First-principles data

| formula | symmetry | method | transient electron drift velocity averaged over the initial 50 nm at 100 kV/cm [10⁷ cm/s] | drift velocity of electrons in an electric field of 100 kV/cm [10⁷ cm/s] |
|---|---|---|---|---|
| MgCdS2 | Pmc21 | ensemble Monte Carlo (on r2SCAN's valleys corrected by HSE06) | 1.55 | 1.75 |